1. Au2 Cu1 Sn4 (001) surface (C2/m), 17.6 Å slab: HSE12 calculated band gap 0.00 eV
2. Co1 In1 Ni1 Sb1 (Pmma): PBEsol DOS near E_F (about ±0.4 eV) 0.702 states/eV per atom, spin polarisation in the vicinity of the Fermi level -29.68 %, largest atomic spin magnetic moment 0.766 μB
3. Co3 Mo1 Rh3 Ta1 (P-6m2), neutral Co monovacancy (V_Co), 24-site supercell, all Δμ = 0 relative to the elemental phases: PBEsol E_form 2.15 eV
4. Br5 In2 K3 (I4/mmm): PET-OMat-S (machine-learned potential) bulk modulus 15 GPa
5. Cu2HgSnS4 (I-42m), Co substituting for Hg, 1 in 4: TM net magnetic moment of the simulation cell (spin only) 2.972 μB, largest atomic spin magnetic moment 2.244 μB
6. Mo5 Nb1 Ti3 (Imm2): PET-MAD-S 1.6 (machine-learned potential) transverse sound velocity v_t of the polycrystalline aggregate 2.420 km/s, Debye temperature Θ_D from the average sound velocity 320.1 K
7. Mg1 O4 V2 (I41/amd), Cu substituting for vanadium (Cu_V), 1/8 substitution: HSE03 DOS near E_F (about ±0.4 eV) 0.109 states/eV per atom, net magnetic moment of the simulation cell (spin only) 0.000 μB, largest atomic spin magnetic moment 1.632 μB
8. F6 Ge1 Hg1 (R-3), neutral Ge-on-Hg antisite defect (Ge_Hg), 32-site supercell, all Δμ = 0 relative to the elemental phases: r2SCAN E_form -1.14 eV
9. Ir5 Mo1 Ti4 (P4/mmm): rev-vdW-DF2 DOS near E_F (about ±0.2 eV) 0.956 states/eV per atom
10. Pd1 Pt4 Zr1 (010) surface (Cmcm), 17.8 Å slab: r²SCAN+SOC (remark: doubtful: it includes the strain energy of another functional's geometry) γ_surf 2.34 J/m2
11. Sc4AgGa2Al (R-3m), neutral Al-on-Sc antisite (next to 1 Ag, 3 Al and 4 Ga), 32-atom cell, from the pure elements: PBEsol E_form 0.79 eV
12. Pd2 Se2 Y7 (010) surface (Imm2), 22.7 Å slab: PBEsol DOS near E_F (about ±0.2 eV) 1.014 states/eV per atom
13. ordered In0.2Al0.8As0.4Sb0.6 (Cm): HSE06 median photon energy of the optical transitions 4.343 eV
14. Hf2Ti3N4 (P-3m1), O substituting for N (site 2 of 2), 1 in 16: r²SCAN+D3(BJ) DOS near E_F (about ±0.4 eV) 0.412 states/eV per atom
15. Mg7 Sc1 (Fm-3m), neutral Mg self-interstitial (Mg_i), supercell of 64 atoms, under scandium-rich conditions: r2SCAN E_form 1.61 eV
16. Ga8 N7 P1 (Cm), neutral N monovacancy (V_N) (site 3 of 5), supercell of 32 atoms: r2SCAN mean radial shift ⟨Δr⟩ of the defect's first neighbours (negative if inward) -0.017 Å, largest host-atom relaxation distance 0.279 Å
17. Ag4 Ge2 Hg2 P1 S7 (Cm), pair in the far arrangement: r2SCAN a-axis lattice constant 24.63 Å, b 7.878 Å, lattice constant c 8.040 Å, d_min(P–P) 5.834 Å
18. Hf2 N4 Nb1 Ti1 (100) surface (I-4m2), 4.4 Å slab: r2SCAN DOS near E_F (about ±0.2 eV) 0.443 states/eV per atom
19. ordered Be2Hf0.25Zr0.75 (Fmmm): HSE06 E_f -0.20 eV atom⁻¹
20. ordered AlAs0.375Sb0.625 (Pm), Bi substituting for Sb (Bi_Sb) (site 2 of 4), 1/20 substitution: r2SCAN energy of substitution 0.60 eV
21. Al5 Pd1 Y1 (P4/mmm), Zn substituting for Pd (Zn_Pd), 1/4 substitution: SG4 DOS near E_F (about ±0.4 eV) 0.331 states/eV per atom
22. full-Heusler Co2FeAl, Ga substituting for Al (Ga_Al), 1/8 substitution: HSEsol DOS near E_F (about ±0.4 eV) 0.420 states/eV per atom, spin polarisation in the vicinity of the Fermi level -38.48 %, net magnetic moment of the simulation cell (spin only) 40.69 μB, largest atomic spin magnetic moment 3.163 μB
23. Cd1 Pb4 S5 (110) surface (I4), 19.4 Å slab: PBEsol VBM depth below vacuum 4.42 eV
24. Nb2 O6 Sc1 (001) surface (P21/c), 11.3 Å slab: SevenNet-l3i5 (machine-learned potential) γ_surf 0.77 J/m2
25. Sr5Al6 (P-6m2), La substituting for Sr (14-fold site), 1 in 20: HSE06 DOS near E_F (about ±0.4 eV) 0.478 states/eV per atom
26. As1 Cl1 Sr2 (R-3m): r2SCAN hole effective mass (harmonic mean over directions) 0.713 m₀
27. ordered CuAl0.25Ga0.75Se0.5Te1.5 (P1): PBEsol E_f -0.27 eV atom⁻¹
28. In1 La1 Ru1 (10-10) surface (P-62m), 12.9 Å slab: r2SCAN work function φ 2.63 eV
29. ReTe2 (rhenium ditelluride) (P-1), nanosheet, N = 2 layers: HSE12 electron affinity (EA) 3.60 eV
30. Co1 Ni2 Pd1 (I-4m2), neutral Ni monovacancy (V_Ni) (site 1 of 2), supercell of 32 atoms: PBEsol DOS near E_F (about ±0.4 eV) 1.331 states/eV per atom, spin polarisation in the vicinity of the Fermi level -63.92 %, net magnetic moment of the simulation cell (spin only) 26.38 μB, largest atomic spin magnetic moment 1.878 μB
31. Ga4 Sc1 Zr1 (010) surface (Imm2), 9.8 Å slab: PBEsol calculated band gap 0.00 eV
32. Ba5SrTiO8 (Immm): HSE06 (remark: doubtful: the cell and its end members may not have kept one structure) Sr6TiO8–Ba6TiO8 mixing energy (Fm-3m endmembers as reference) 11.06 meV/atom